Relaxed structures from a DFT study of interstitial H near the interface of HfO2/SiO2 on Si0.75Ge0.25(001) strained to Si

They can include metastable forms and reference structures, such as a clean host or a free molecule. Learned potentials proposed many of the starting structures, and made any amorphous part.

A periodic cell (Ge22H5Hf33O130Si100, charge -1), relaxed in r2SCAN:
290
Lattice="10.8885 0 0 0 10.8885 0 1.0626 -0.3853 38.1647" pbc="T T T"
O 2.839 2.788 0.061
O 8.307 8.157 0.107
Si 4.046 3.884 0.222
Si 9.473 9.292 0.199
Si 1.594 1.77 0.33
Si 1.996 7.081 0.297
Si 4.065 9.411 0.282
Si 7.203 7.003 0.401
Si 7.499 1.823 0.491
Si 9.139 3.593 0.486
Ge 2.825 0.08 1.545
Si 0.24 8.162 1.5
Si 8.512 0.072 1.637
Si 5.673 2.799 1.607
Si 3.068 5.529 1.639
Ge 5.586 8.204 1.63
Ge 8.302 5.415 1.733
Ge 0.067 2.78 1.764
Si 4.29 1.405 2.941
Ge 1.555 4.236 3.002
Si 9.805 6.817 2.965
Si 1.515 9.547 2.973
Ge 7.016 9.639 2.974
Si 6.912 4.117 3.134
Si 4.332 6.83 3.112
Si 9.764 1.319 3.176
Si 5.609 0.074 4.375
Si 8.341 2.74 4.428
Ge 2.929 2.763 4.365
Si 0.199 5.536 4.439
Si 2.908 8.226 4.373
Ge 8.4 8.186 4.354
Si 0.255 -0.018 4.473
Si 5.647 5.498 4.516
Si 1.582 1.395 5.811
Si 6.971 1.398 5.76
Si 4.255 4.134 5.793
Si 9.727 4.126 5.783
Si 1.561 6.883 5.763
Si 7.035 6.859 5.828
Si 9.737 9.549 5.782
Si 4.278 9.583 5.768
Ge 8.353 0.034 7.145
Si 2.958 0.07 7.176
Ge 5.608 2.747 7.157
Si 0.201 2.762 7.164
Ge 2.904 5.514 7.17
Si 8.403 5.502 7.179
Si 5.654 8.235 7.161
Ge 11.065 8.179 7.181
Si 9.732 1.4 8.538
Si 4.314 6.87 8.541
Si 4.289 1.394 8.597
Si 1.539 4.13 8.551
Ge 6.994 4.154 8.554
Si 9.716 6.83 8.611
Ge 1.558 9.599 8.562
Si 7.006 9.565 8.571
Si 5.688 0.05 9.948
Si 11.027 0.038 9.935
Si 2.938 2.818 9.906
Si 5.625 5.525 9.937
Ge 8.346 2.72 9.963
Si 11.093 5.476 9.954
Ge 2.966 8.215 9.971
Si 8.356 8.218 9.963
Si 1.566 1.407 11.159
Si 9.699 4.138 11.285
Si 4.305 4.165 11.328
Si 1.555 6.844 11.331
Si 6.971 6.873 11.309
Si 4.361 9.607 11.321
Si 6.969 1.384 11.419
Si 9.675 9.585 11.39
Ge 11.059 2.685 12.547
Ge 3.023 0.197 12.576
Si 5.577 2.752 12.745
Si 2.96 5.546 12.695
Ge 8.332 5.5 12.69
Si 11.113 8.227 12.696
Si 8.294 0.013 12.849
Ge 5.665 8.229 12.788
Ge 1.595 4.053 13.903
Si 1.696 9.629 13.886
Si 9.784 1.336 14.075
Si 6.969 4.087 14.107
Si 9.782 6.849 14.063
Si 4.46 1.267 14.167
Si 4.222 6.899 14.196
Ge 7.032 9.517 14.428
Si 2.744 2.463 15.184
Si 10.937 5.202 15.218
Si 0.579 0.196 15.3
Si 8.704 2.989 15.297
Si 5.861 5.731 15.417
Si 3.235 8.724 15.405
Si 8.279 7.801 15.604
O 1.62 1.381 15.73
O 9.801 4.125 15.797
O 7.127 6.669 15.848
Si 5.244 9.884 16.005
H 0.784 5.826 16.34
O 8.156 2.228 16.645
O 3.099 3.3 16.553
O 11.185 10.277 16.718
O 2.361 8.54 16.831
H 5.157 0.185 16.89
O 5.157 5.382 16.856
H 5.682 8.816 17.005
O 8.893 8.042 17.126
Si 1.236 9.352 17.681
Si 2.611 3.371 18.081
O 6.478 3.533 18.13
Si 7.872 2.713 18.152
O 1.082 3.961 18.222
O 10.054 5.908 18.193
Si 5.317 4.648 18.268
Si 9.764 7.492 18.372
O 11.16 8.3 18.448
O 2.693 1.899 18.731
O 9.241 3.457 18.658
O 3.827 4.219 18.784
Si 10.523 4.474 18.796
O 1.98 10.249 18.819
O 7.508 1.466 19.098
O 5.929 5.59 19.45
Si 2.074 0.745 19.648
O 8.967 7.711 19.809
O 0.567 1.256 20.029
O 6.681 10.061 20.139
Si 7.546 0.537 20.397
O 10.745 4.7 20.38
O 9.133 0.229 20.632
Si 6.38 5.173 20.946
O 2.927 0.563 21.013
Si 10.407 1.014 21.204
O 7.827 4.522 21.23
Si 9.182 7.97 21.393
Hf 6.001 8.773 21.434
O 5.282 4.137 21.587
O 6.374 6.636 21.677
O 7.066 1.216 21.781
O 3.249 5.741 21.818
O 10.344 8.937 21.771
Hf 9.716 4.446 21.966
O 10.04 2.395 22.057
O 4.154 8.213 22.06
O 7.838 8.545 22.222
O 2.839 3.129 22.313
Si 3.885 4.345 22.336
O 9.321 6.56 22.251
O 1.55 7.685 22.3
O 11.08 0.269 22.483
Si 3.011 7.166 22.525
O 5.411 10.245 22.715
Hf 3.132 1.018 22.916
O 11.283 4.797 23.3
Hf 0.695 9.22 23.277
O 2.591 9.94 23.439
Hf 7.57 6.608 23.487
Hf 6.575 0.833 23.662
O 4.891 1.928 23.718
O 1.593 1.803 23.894
O 3.837 4.573 23.999
O 6.461 4.977 23.98
Hf 10.436 1.527 24.099
O 8.852 4.843 24.114
O 8.407 1.96 24.155
O 3.336 7.18 24.202
O 5.873 7.583 24.215
Hf 1.84 3.815 24.322
Hf 4.444 9.169 24.264
O 11.457 7.814 24.812
Hf 10.421 6.018 24.878
O 8.72 7.435 24.941
O 10.631 10.589 24.882
O 6.216 10.131 25.035
Hf 5.03 5.896 25.141
O 3.711 0.318 25.216
Hf 7.5 3.583 25.165
O 10.993 3.053 25.41
O 1.37 5.464 25.618
O 6.571 1.653 25.683
Hf 4.531 2.177 25.854
O 2.711 2.998 26.053
O 5.581 3.988 26.095
Hf 2.15 7.301 26.159
O 3.708 8.755 26.173
O 6.692 6.254 26.482
O 3.75 6.004 26.663
O 8.599 9.754 26.67
O 9.784 5.982 26.759
Hf 6.816 -0.255 26.894
Hf 8.292 7.569 26.931
Hf 10.518 10.405 26.936
O 1.451 0.759 27.002
O 1.276 9.105 27.019
Hf 3.019 10.457 27.048
O 7.99 3.74 27.06
O 9.919 1.436 27.187
Hf 0.935 2.7 27.304
O 4.684 0.885 27.502
O 6.483 8.812 27.705
Hf 6.504 4.9 28.047
O 1.937 6.89 28.222
O 9.968 7.932 28.169
O 7.258 1.121 28.335
O 10.385 3.899 28.351
Hf 8.872 2.48 28.527
O 2.233 3.779 28.471
O 4.895 3.668 28.626
Hf 3.375 5.459 28.648
O 8.02 6.156 28.702
Hf 9.953 5.841 28.898
O 5.218 6.383 29
O 2.769 9.704 29.016
O 10.614 10.32 29.024
Hf 0.828 8.498 29.126
Hf 5.589 1.867 29.352
O 0.918 1.854 29.5
Hf 5.756 8.323 29.536
O 7.294 3.453 29.554
O 5.401 10.48 29.815
O 3.719 1.497 30.045
O 11.061 6.926 30.263
O 9.271 1.865 30.423
Hf 2.349 2.96 30.351
O 2.89 5.104 30.533
O 7.374 8.202 30.513
Hf 10.892 0.477 30.734
Hf 3.595 10.353 30.671
O 9.533 4.653 30.883
O 4.395 8.462 31.039
O 0.915 9.349 31.036
O 5.843 2.492 31.388
Hf 7.922 3.232 31.544
O 1.939 0.845 31.752
O 1.046 3.674 31.806
Si 10.568 4.492 32.105
Si 7.703 8.395 32.083
O 3.495 3.371 32.219
O 7.064 4.919 32.216
O 9.164 7.831 32.344
Hf 11.157 7.858 32.293
O 9.874 0.082 32.427
O 2.384 7.202 32.409
O 7.457 9.941 32.463
Hf 2.504 5.173 32.613
Si 4.825 2.591 32.664
O 7.798 1.693 32.774
O 11.226 5.802 32.77
O 6.492 7.58 32.897
O 3.203 9.828 32.851
O 4.254 1.107 33.031
Si 8.401 0.236 33.075
Si 2.74 0.466 33.142
O 4.716 5.933 33.086
Hf 4.045 7.941 33.11
O 9.742 3.579 33.202
Si 6.366 5.927 33.234
O 5.434 3.313 33.994
O 11.184 8.718 34.078
O 1.915 0.775 34.457
O 2.432 5.187 34.573
O 7.177 5.831 34.646
O 8.252 0.058 34.697
Si 9.966 3.43 34.868
O 3.406 7.599 34.963
O 11.496 2.88 35.194
O 8.772 2.502 35.398
O 9.626 4.911 35.402
O 9.248 7.466 35.378
O 3.476 2.541 35.462
Si 5.104 2.796 35.526
Si 10.746 8.137 35.514
Si 1.945 1.959 35.579
Si 8.478 6.058 35.609
Si 2.429 6.439 35.597
Si 7.793 1.234 35.71
O 6.18 1.559 35.653
O 11.807 6.969 35.861
O 5.439 3.794 36.77
O 10.81 9.212 36.758
O 1.851 1.275 37.041
O 2.836 5.874 37.065
O 7.865 5.988 37.107
O 8.118 0.776 37.211
H 5.778 9.599 37.237
H 10.693 3.635 37.326
O 4.015 7.928 37.961

A periodic cell (Ge22H5Hf33O130Si100, charge -1), relaxed in r2SCAN:
290
Lattice="10.8885 0 0 0 10.8885 0 1.0626 -0.3853 38.1647" pbc="T T T"
O 2.835 2.783 0.067
O 8.304 8.153 0.112
Si 4.041 3.879 0.229
Si 9.47 9.288 0.203
Si 1.589 1.766 0.333
Si 1.991 7.075 0.3
Si 4.059 9.406 0.279
Si 7.199 7 0.404
Si 7.494 1.819 0.493
Si 9.131 3.589 0.486
Ge 2.819 0.073 1.543
Si 0.235 8.155 1.501
Si 8.506 0.068 1.637
Si 5.668 2.791 1.612
Si 3.062 5.524 1.642
Ge 5.58 8.201 1.627
Ge 8.295 5.409 1.734
Ge 0.059 2.777 1.762
Si 4.283 1.393 2.941
Ge 1.547 4.231 3
Si 9.798 6.81 2.965
Si 1.509 9.54 2.971
Ge 7.01 9.633 2.971
Si 6.906 4.112 3.135
Si 4.327 6.827 3.11
Si 9.757 1.316 3.172
Si 5.602 0.061 4.375
Si 8.335 2.733 4.428
Ge 2.919 2.754 4.359
Si 0.191 5.528 4.437
Si 2.902 8.218 4.371
Ge 8.392 8.18 4.35
Si 0.246 -0.024 4.466
Si 5.64 5.494 4.513
Si 1.573 1.385 5.804
Si 6.963 1.39 5.755
Si 4.245 4.126 5.781
Si 9.721 4.117 5.782
Si 1.554 6.875 5.758
Si 7.029 6.852 5.825
Si 9.727 9.547 5.773
Si 4.272 9.569 5.771
Ge 8.339 0.024 7.14
Ge 5.597 2.741 7.143
Si 2.95 0.062 7.167
Si 11.081 2.749 7.16
Ge 2.892 5.498 7.161
Si 8.396 5.497 7.173
Si 5.645 8.216 7.169
Ge 11.058 8.179 7.165
Si 9.717 1.391 8.531
Si 1.528 4.12 8.548
Ge 6.981 4.145 8.541
Si 4.303 6.837 8.544
Si 4.276 1.395 8.583
Si 9.71 6.836 8.592
Ge 1.555 9.589 8.55
Si 6.991 9.559 8.57
Si 11.019 0.025 9.918
Si 5.663 0.052 9.936
Si 2.932 2.808 9.907
Si 11.082 5.481 9.929
Ge 8.332 2.723 9.95
Si 5.616 5.492 9.95
Ge 2.95 8.187 9.955
Si 8.35 8.213 9.951
Si 1.536 1.416 11.142
Si 9.682 4.16 11.252
Si 1.55 6.816 11.327
Si 6.968 6.858 11.294
Si 4.345 9.582 11.291
Si 6.971 1.365 11.402
Si 4.291 4.134 11.365
Si 9.682 9.569 11.37
Ge 2.908 0.085 12.525
Ge 11.029 2.722 12.507
Si 2.965 5.55 12.722
Ge 8.32 5.496 12.69
Si 11.099 8.192 12.681
Si 8.328 0.03 12.802
Si 5.622 2.746 12.782
Ge 5.673 8.229 12.755
Ge 1.55 4.072 13.888
Si 1.589 9.609 13.928
Si 9.794 1.378 14.02
Si 4.227 1.327 14.072
Si 9.733 6.872 14.067
Si 6.97 4.124 14.165
Si 4.235 6.94 14.195
Ge 7.037 9.56 14.356
Si 2.497 2.391 15.217
Si 10.902 5.226 15.219
H 9.97 9.826 15.249
Si 8.716 2.982 15.289
Si 11.163 -0.021 15.378
Si 5.862 5.802 15.449
Si 3.241 8.788 15.369
Si 5.036 10.433 15.391
O 1.394 1.304 15.647
Si 8.287 7.888 15.626
O 9.796 4.129 15.809
O 7.077 6.801 15.901
H 0.784 5.835 16.327
O 8.19 2.191 16.635
O 3.005 3.192 16.552
H 5.271 -0.011 16.797
O 5.137 5.4 16.865
O 2.529 8.631 16.876
O 11.358 10.39 16.988
O 8.941 8.057 17.142
Si 1.368 9.343 17.789
Si 7.878 2.692 18.133
Si 2.592 3.29 18.099
O 6.491 3.524 18.05
O 10.06 5.88 18.181
O 1.078 3.908 18.258
Si 5.315 4.613 18.251
Si 9.84 7.479 18.361
O 11.286 8.195 18.43
O 2.703 1.818 18.748
O 9.236 3.437 18.666
O 3.834 4.142 18.749
Si 10.519 4.451 18.801
O 2.104 10.116 19.03
O 7.478 1.476 19.108
O 5.922 5.53 19.454
Si 2.126 0.686 19.725
O 9.041 7.715 19.799
O 0.61 1.196 20.07
O 6.682 10.061 20.146
Si 7.548 0.54 20.404
O 10.735 4.696 20.384
O 9.137 0.239 20.622
Si 6.374 5.159 20.96
O 2.989 0.598 21.091
Si 10.415 1 21.219
O 7.825 4.52 21.26
Si 9.213 7.965 21.386
Hf 6.009 8.78 21.453
O 5.28 4.128 21.615
O 6.367 6.634 21.668
O 7.078 1.209 21.797
O 3.262 5.748 21.838
O 10.36 8.942 21.785
Hf 9.723 4.439 21.977
O 10.052 2.391 22.062
O 4.158 8.225 22.076
O 7.856 8.532 22.205
O 9.339 6.557 22.25
O 1.556 7.685 22.324
O 2.837 3.143 22.366
Si 3.89 4.353 22.371
O 11.062 0.264 22.518
Si 3.019 7.174 22.542
O 5.43 10.248 22.738
Hf 3.15 1.031 22.988
O 11.288 4.798 23.314
Hf 0.701 9.223 23.299
Hf 7.583 6.607 23.475
O 2.596 9.941 23.473
Hf 6.586 0.842 23.683
O 4.915 1.952 23.752
O 1.583 1.806 23.923
O 3.844 4.591 24.03
O 6.468 4.988 23.992
Hf 10.436 1.53 24.117
O 8.858 4.847 24.121
O 8.409 1.973 24.164
O 3.348 7.191 24.219
O 5.888 7.593 24.211
Hf 1.844 3.821 24.343
Hf 4.456 9.171 24.276
O 11.459 7.819 24.833
Hf 10.427 6.021 24.888
O 8.72 7.432 24.943
O 10.63 10.593 24.905
O 6.219 10.141 25.057
O 3.718 0.342 25.227
Hf 7.508 3.594 25.177
Hf 5.045 5.914 25.154
O 10.993 3.066 25.431
O 1.377 5.474 25.633
O 6.588 1.66 25.712
Hf 4.55 2.194 25.889
O 2.72 3.001 26.071
O 5.595 4.004 26.109
Hf 2.158 7.309 26.171
O 3.718 8.766 26.187
O 6.696 6.266 26.499
O 3.759 6.014 26.676
O 8.602 9.755 26.685
O 9.785 5.986 26.767
Hf 6.821 -0.25 26.915
Hf 8.298 7.573 26.937
O 1.454 0.764 27.016
O 1.284 9.111 27.032
Hf 10.521 10.407 26.953
O 7.998 3.748 27.073
Hf 3.024 10.465 27.059
O 9.922 1.438 27.203
Hf 0.938 2.703 27.317
O 4.695 0.881 27.519
O 6.486 8.814 27.72
Hf 6.51 4.904 28.058
O 1.944 6.894 28.235
O 9.978 7.937 28.175
O 7.266 1.123 28.358
O 10.39 3.904 28.365
Hf 8.877 2.486 28.541
O 2.237 3.784 28.483
O 4.901 3.66 28.625
Hf 3.379 5.462 28.656
O 8.025 6.162 28.713
Hf 9.957 5.847 28.907
O 5.223 6.38 29.015
O 2.774 9.711 29.026
O 10.618 10.323 29.04
Hf 0.835 8.503 29.138
Hf 5.596 1.867 29.369
O 0.921 1.858 29.511
Hf 5.759 8.322 29.547
O 7.297 3.458 29.567
O 5.407 10.482 29.832
O 3.723 1.499 30.057
O 11.065 6.931 30.274
O 9.277 1.873 30.437
Hf 2.353 2.962 30.361
O 2.899 5.106 30.543
O 7.377 8.2 30.523
Hf 10.896 0.481 30.747
Hf 3.6 10.355 30.682
O 9.533 4.66 30.893
O 4.395 8.462 31.048
O 0.923 9.353 31.048
O 5.845 2.498 31.4
Hf 7.925 3.236 31.556
O 1.943 0.848 31.762
O 1.048 3.679 31.813
Si 10.569 4.496 32.112
Si 7.705 8.396 32.093
O 3.495 3.372 32.231
O 7.066 4.923 32.224
Hf 11.159 7.862 32.301
O 9.875 0.083 32.437
O 2.384 7.205 32.419
O 9.165 7.834 32.356
O 7.457 9.943 32.468
Hf 2.505 5.176 32.62
Si 4.826 2.595 32.675
O 7.799 1.695 32.783
O 11.226 5.805 32.78
O 6.492 7.583 32.907
O 3.207 9.83 32.861
O 4.257 1.11 33.044
Si 8.401 0.237 33.081
O 4.715 5.936 33.093
Hf 4.046 7.943 33.119
Si 2.743 0.469 33.151
O 9.742 3.58 33.208
Si 6.365 5.93 33.241
O 5.434 3.319 34.004
O 11.186 8.721 34.087
O 1.915 0.776 34.465
O 2.431 5.185 34.579
O 8.25 0.057 34.703
O 7.175 5.832 34.653
Si 9.965 3.43 34.873
O 3.406 7.597 34.972
O 11.494 2.881 35.199
O 8.771 2.501 35.404
O 9.626 4.911 35.408
O 9.248 7.466 35.385
O 3.474 2.542 35.471
Si 5.102 2.797 35.534
Si 10.745 8.137 35.52
Si 1.943 1.961 35.585
Si 8.478 6.058 35.613
Si 2.427 6.437 35.602
Si 7.79 1.234 35.713
O 6.178 1.56 35.659
O 11.806 6.968 35.868
O 5.437 3.793 36.779
O 10.808 9.211 36.764
O 1.846 1.274 37.044
O 2.831 5.866 37.07
O 7.863 5.985 37.111
O 8.113 0.773 37.214
H 5.769 9.592 37.232
H 10.683 3.631 37.325
O 4.008 7.922 37.962

A periodic cell (Ge22H5Hf33O130Si100, net moment 1 μB), relaxed in r2SCAN:
290
Lattice="10.8885 0 0 0 10.8885 0 1.0626 -0.3853 38.1647" pbc="T T T"
O 2.846 2.762 0.076
O 8.317 8.131 0.127
Si 4.051 3.86 0.233
Si 9.479 9.269 0.213
Si 1.597 1.747 0.335
Si 2.002 7.057 0.305
Si 4.074 9.387 0.293
Si 7.209 6.979 0.412
Si 7.504 1.801 0.499
Si 9.145 3.569 0.497
Si 0.247 8.136 1.512
Si 8.516 0.048 1.646
Ge 2.829 0.055 1.553
Si 5.678 2.772 1.62
Si 3.072 5.503 1.649
Ge 5.593 8.178 1.642
Ge 8.306 5.388 1.745
Ge 0.071 2.752 1.774
Si 4.297 1.373 2.951
Ge 1.561 4.207 3.011
Si 9.812 6.787 2.975
Si 1.523 9.519 2.983
Ge 7.024 9.61 2.984
Si 6.919 4.089 3.147
Si 4.34 6.803 3.121
Si 9.77 1.29 3.185
Si 5.616 0.039 4.386
Ge 2.935 2.731 4.374
Si 8.35 2.71 4.439
Si 0.206 5.505 4.447
Si 2.917 8.197 4.381
Ge 8.407 8.156 4.364
Si 5.654 5.47 4.528
Si 0.261 10.84 4.482
Si 1.591 1.361 5.82
Si 6.979 1.365 5.767
Si 4.263 4.102 5.8
Si 9.739 4.093 5.793
Si 1.573 6.85 5.768
Si 7.046 6.826 5.84
Si 4.29 9.545 5.783
Si 9.746 9.517 5.791
Ge 8.359 0 7.149
Si 2.97 0.036 7.181
Si 0.212 2.728 7.172
Ge 5.616 2.714 7.158
Ge 2.91 5.478 7.176
Si 8.415 5.468 7.184
Ge 11.076 8.144 7.183
Si 5.661 8.192 7.18
Si 9.739 1.366 8.539
Si 4.296 1.368 8.6
Si 1.547 4.1 8.562
Ge 7.002 4.118 8.555
Si 4.322 6.814 8.561
Si 9.732 6.794 8.611
Si 7.011 9.535 8.576
Ge 1.577 9.557 8.561
Si 5.69 0.026 9.943
Si 11.04 -0.002 9.914
Si 2.957 2.792 9.912
Si 8.37 8.18 9.946
Ge 8.359 2.693 9.96
Si 11.103 5.443 9.958
Si 5.634 5.463 9.957
Ge 2.971 8.162 9.975
Si 1.557 1.389 11.136
Si 9.701 4.115 11.288
Si 1.577 6.781 11.35
Si 6.997 6.822 11.289
Si 4.384 9.551 11.303
Si 6.994 1.343 11.412
Si 4.319 4.107 11.378
Si 9.703 9.542 11.354
Ge 2.972 0.11 12.503
Ge 11.067 2.663 12.527
Si 2.993 5.512 12.732
Ge 8.334 5.463 12.684
Ge 5.689 8.178 12.739
Si 11.093 8.163 12.668
Si 8.336 -0.038 12.778
Si 5.662 2.736 12.782
Si 1.675 9.553 13.849
Ge 1.566 4.039 13.908
Si 9.732 1.347 14.03
Si 4.283 1.327 14.088
Si 9.751 6.823 14.065
Si 6.992 4.117 14.177
Si 4.264 6.911 14.195
Ge 7.043 9.516 14.333
Si 0.548 0.205 15.125
Si 10.92 5.196 15.226
Si 2.625 2.453 15.251
Si 8.707 2.985 15.321
Si 3.301 8.77 15.314
Si 5.065 10.412 15.379
Si 5.877 5.783 15.459
Si 8.273 7.833 15.583
O 1.566 1.288 15.798
O 9.827 4.092 15.834
O 7.103 6.765 15.971
H 0.799 5.826 16.325
O 3.045 3.254 16.602
O 8.164 2.195 16.658
H 10.216 9.726 16.743
O 11.092 10.174 16.697
H 5.32 -0.061 16.791
O 2.473 8.644 16.801
O 5.126 5.41 16.865
O 9.022 8.192 17.066
Si 1.348 9.307 17.723
Si 2.574 3.403 18.136
O 6.436 3.526 18.071
O 10.006 5.925 18.14
Si 7.834 2.713 18.153
O 1.043 3.987 18.23
Si 5.302 4.661 18.271
Si 9.786 7.505 18.359
O 11.233 8.26 18.416
O 9.193 3.482 18.652
O 2.671 1.952 18.822
O 3.8 4.266 18.785
Si 10.473 4.496 18.794
O 1.969 10.322 18.785
O 7.455 1.483 19.11
O 5.948 5.579 19.444
Si 2.049 0.781 19.711
O 8.989 7.763 19.768
O 11.413 1.238 20.045
O 6.632 10.072 20.141
Si 7.5 0.547 20.412
O 10.699 4.757 20.364
O 9.092 0.24 20.616
Si 6.377 5.189 20.958
O 2.891 0.537 21.055
Si 10.355 1.02 21.226
O 7.819 4.529 21.239
Si 9.185 7.999 21.375
Hf 5.98 8.799 21.478
O 5.271 4.158 21.586
O 6.376 6.663 21.663
O 10.373 8.945 21.719
O 7.039 1.22 21.797
O 3.233 5.747 21.821
Hf 9.707 4.463 21.983
O 4.128 8.223 22.025
O 10.017 2.416 22.051
O 9.305 6.583 22.217
O 7.85 8.581 22.204
O 2.848 3.126 22.324
Si 3.878 4.357 22.348
O 1.535 7.686 22.311
O 11.007 0.27 22.508
Si 3 7.176 22.528
O 5.366 10.279 22.738
Hf 3.139 1.022 22.967
O 11.283 4.808 23.299
Hf 0.677 9.224 23.285
Hf 7.574 6.633 23.485
O 2.565 9.941 23.457
Hf 6.564 0.848 23.694
O 4.892 1.959 23.749
O 1.574 1.804 23.889
O 3.829 4.596 24.004
O 6.461 5.007 23.971
Hf 10.419 1.531 24.129
O 8.851 4.862 24.098
O 8.395 1.976 24.157
O 3.338 7.203 24.201
O 5.87 7.616 24.187
Hf 1.835 3.821 24.331
Hf 4.425 9.188 24.291
O 11.449 7.819 24.819
Hf 10.419 6.023 24.895
O 8.721 7.445 24.941
O 10.624 10.593 24.898
O 6.208 10.144 25.049
Hf 5.03 5.919 25.138
O 3.702 0.332 25.209
Hf 7.491 3.603 25.166
O 10.989 3.071 25.417
O 1.372 5.473 25.622
O 6.573 1.667 25.703
Hf 4.534 2.194 25.888
O 2.707 3.002 26.053
O 5.578 4.007 26.079
Hf 2.146 7.308 26.17
O 3.707 8.766 26.19
O 6.69 6.265 26.475
O 3.751 6.016 26.662
O 8.591 9.761 26.68
O 9.78 5.987 26.766
Hf 6.805 -0.254 26.918
Hf 8.289 7.579 26.941
O 1.445 0.767 27.005
O 1.271 9.11 27.027
Hf 10.509 10.409 26.954
O 7.987 3.75 27.057
Hf 3.007 10.465 27.067
O 9.914 1.444 27.187
Hf 0.93 2.706 27.319
O 4.684 0.872 27.506
O 6.485 8.805 27.714
Hf 6.502 4.907 28.046
O 1.937 6.895 28.228
O 9.964 7.938 28.176
O 7.258 1.125 28.346
O 10.38 3.906 28.357
Hf 8.867 2.487 28.536
O 2.235 3.78 28.474
O 4.9 3.651 28.597
Hf 3.37 5.462 28.651
O 8.012 6.167 28.701
Hf 9.945 5.846 28.913
O 5.217 6.375 29.002
O 2.76 9.715 29.025
O 10.61 10.325 29.033
Hf 0.824 8.502 29.139
Hf 5.592 1.871 29.366
O 0.915 1.859 29.501
Hf 5.758 8.316 29.549
O 7.292 3.464 29.558
O 5.404 10.475 29.816
O 3.721 1.498 30.048
O 11.06 6.926 30.269
O 9.27 1.873 30.427
Hf 2.348 2.959 30.359
O 2.9 5.099 30.535
O 7.373 8.192 30.526
Hf 10.892 0.481 30.745
Hf 3.602 10.353 30.679
O 9.53 4.66 30.89
O 4.393 8.46 31.042
O 0.907 9.351 31.045
O 5.842 2.5 31.393
Hf 7.921 3.236 31.555
O 1.939 0.848 31.755
O 1.045 3.679 31.807
Si 10.566 4.495 32.112
Si 7.702 8.393 32.096
O 3.492 3.369 32.227
O 7.064 4.921 32.227
Hf 11.156 7.861 32.308
O 9.871 0.086 32.432
O 2.384 7.202 32.416
O 9.163 7.832 32.358
O 7.455 9.942 32.464
Hf 2.505 5.174 32.62
Si 4.824 2.591 32.672
O 7.794 1.694 32.779
O 11.225 5.804 32.778
O 6.489 7.581 32.911
O 3.201 9.827 32.852
O 4.255 1.103 33.03
Si 8.397 0.236 33.079
Si 2.74 0.466 33.146
O 4.714 5.933 33.094
Hf 4.044 7.94 33.123
O 9.742 3.577 33.206
Si 6.364 5.927 33.246
O 5.433 3.309 34.004
O 11.185 8.714 34.094
O 1.916 0.772 34.462
O 2.431 5.18 34.578
O 8.251 0.053 34.7
O 7.175 5.828 34.658
Si 9.967 3.422 34.873
O 3.404 7.591 34.973
O 11.496 2.874 35.203
O 8.774 2.494 35.406
O 9.627 4.903 35.41
O 9.248 7.458 35.394
O 3.477 2.533 35.474
Si 5.105 2.787 35.535
Si 10.746 8.127 35.528
Si 1.946 1.952 35.587
Si 8.479 6.049 35.618
Si 2.428 6.429 35.606
Si 7.794 1.226 35.716
O 6.182 1.551 35.661
O 11.808 6.958 35.873
O 5.441 3.779 36.785
O 10.812 9.197 36.776
O 1.852 1.263 37.047
O 2.838 5.857 37.072
O 7.869 5.97 37.119
O 8.12 0.764 37.217
H 10.699 3.616 37.339
H 5.789 9.575 37.251
O 4.024 7.903 37.975
